{"compound": "gaseous AlH2(OEt)", "system": "name: ethoxodihydridoaluminium", "method": "G0W0@ωB97X-D3(BJ)//ωB97X-D3(BJ)", "remark": "not checked against measurements", "ionisation energy of occupied level 2, counted from the highest, degenerate levels grouped [eV]": 10.9, "ionisation energy of occupied level 3, counted from the highest, degenerate levels grouped [eV]": 11.6, "ionisation energy of occupied level 4, counted from the highest, degenerate levels grouped [eV]": 13.3, "ionisation energy of occupied level 5, counted from the highest, degenerate levels grouped [eV]": 13.5, "ionisation energy of occupied level 6, counted from the highest, degenerate levels grouped [eV]": 14.1, "ionisation energy of occupied level 7, counted from the highest, degenerate levels grouped [eV]": 14.5}
{"compound": "gaseous SnCl4", "system": "name: tin tetrachloride", "method": "G0W0@ωB97X-D3(BJ)//ωB97X-D3(BJ)", "remark": "not checked against measurements", "ionisation energy of occupied level 2, counted from the highest, degenerate levels grouped [eV]": 12.7, "ionisation energy of occupied level 3, counted from the highest, degenerate levels grouped [eV]": 12.9, "ionisation energy of occupied level 4, counted from the highest, degenerate levels grouped [eV]": 14.5, "ionisation energy of occupied level 5, counted from the highest, degenerate levels grouped [eV]": 17.6, "ionisation energy of occupied level 6, counted from the highest, degenerate levels grouped [eV]": 25.5, "ionisation energy of occupied level 7, counted from the highest, degenerate levels grouped [eV]": 26.5}
{"compound": "gaseous MgPh2", "system": "name: diphenylmagnesium", "method": "G0W0@ωB97X-D3(BJ)//ωB97X-D3(BJ)", "remark": "not checked against measurements", "ionisation energy of occupied level 2, counted from the highest, degenerate levels grouped [eV]": 8.9, "ionisation energy of occupied level 3, counted from the highest, degenerate levels grouped [eV]": 10.0, "ionisation energy of occupied level 4, counted from the highest, degenerate levels grouped [eV]": 11.8, "ionisation energy of occupied level 5, counted from the highest, degenerate levels grouped [eV]": 12.2, "ionisation energy of occupied level 6, counted from the highest, degenerate levels grouped [eV]": 13.2, "ionisation energy of occupied level 7, counted from the highest, degenerate levels grouped [eV]": 14.1}
{"compound": "gaseous GaH(OMe)2", "system": "name: hydridodimethoxogallium", "method": "G0W0@ωB97X-D3(BJ)//ωB97X-D3(BJ)", "remark": "not checked against measurements", "ionisation energy of occupied level 2, counted from the highest, degenerate levels grouped [eV]": 10.7, "ionisation energy of occupied level 3, counted from the highest, degenerate levels grouped [eV]": 10.9, "ionisation energy of occupied level 4, counted from the highest, degenerate levels grouped [eV]": 11.2, "ionisation energy of occupied level 5, counted from the highest, degenerate levels grouped [eV]": 13.2, "ionisation energy of occupied level 6, counted from the highest, degenerate levels grouped [eV]": 14.6, "ionisation energy of occupied level 7, counted from the highest, degenerate levels grouped [eV]": 15.0}
{"compound": "gaseous Sn(OMe)2", "system": "name: dimethoxotin", "method": "G0W0@ωB97X-D3(BJ)//ωB97X-D3(BJ)", "remark": "not checked against measurements", "ionisation energy of occupied level 2, counted from the highest, degenerate levels grouped [eV]": 9.9, "ionisation energy of occupied level 3, counted from the highest, degenerate levels grouped [eV]": 10.4, "ionisation energy of occupied level 4, counted from the highest, degenerate levels grouped [eV]": 10.6, "ionisation energy of occupied level 5, counted from the highest, degenerate levels grouped [eV]": 12.1, "ionisation energy of occupied level 6, counted from the highest, degenerate levels grouped [eV]": 14.3, "ionisation energy of occupied level 7, counted from the highest, degenerate levels grouped [eV]": 14.7}
{"compound": "gaseous SbCl2(NCO)", "system": "name: dichloro(isocyanato)antimony", "method": "G0W0@ωB97X-D3(BJ)//ωB97X-D3(BJ)", "remark": "not checked against measurements", "ionisation energy of occupied level 2, counted from the highest, degenerate levels grouped [eV]": 11.4, "ionisation energy of occupied level 3, counted from the highest, degenerate levels grouped [eV]": 11.6, "ionisation energy of occupied level 4, counted from the highest, degenerate levels grouped [eV]": 11.9, "ionisation energy of occupied level 5, counted from the highest, degenerate levels grouped [eV]": 12.3, "ionisation energy of occupied level 6, counted from the highest, degenerate levels grouped [eV]": 12.7, "ionisation energy of occupied level 7, counted from the highest, degenerate levels grouped [eV]": 13.2}
{"compound": "gaseous InMe3(py)", "system": "name: trimethyl(pyridine)indium", "method": "G0W0@ωB97X-D3(BJ)//ωB97X-D3(BJ)", "remark": "not checked against measurements", "ionisation energy of occupied level 2, counted from the highest, degenerate levels grouped [eV]": 10.4, "ionisation energy of occupied level 3, counted from the highest, degenerate levels grouped [eV]": 10.4, "ionisation energy of occupied level 4, counted from the highest, degenerate levels grouped [eV]": 11.3, "ionisation energy of occupied level 5, counted from the highest, degenerate levels grouped [eV]": 12.8, "ionisation energy of occupied level 6, counted from the highest, degenerate levels grouped [eV]": 12.9, "ionisation energy of occupied level 7, counted from the highest, degenerate levels grouped [eV]": 13.8}
{"compound": "gaseous SnF4(NH3)", "system": "name: amminetetrafluorotin", "method": "G0W0@ωB97X-D3(BJ)//ωB97X-D3(BJ)", "remark": "not checked against measurements", "ionisation energy of occupied level 2, counted from the highest, degenerate levels grouped [eV]": 14.2, "ionisation energy of occupied level 3, counted from the highest, degenerate levels grouped [eV]": 14.6, "ionisation energy of occupied level 4, counted from the highest, degenerate levels grouped [eV]": 14.9, "ionisation energy of occupied level 5, counted from the highest, degenerate levels grouped [eV]": 16.1, "ionisation energy of occupied level 6, counted from the highest, degenerate levels grouped [eV]": 16.4, "ionisation energy of occupied level 7, counted from the highest, degenerate levels grouped [eV]": 18.8}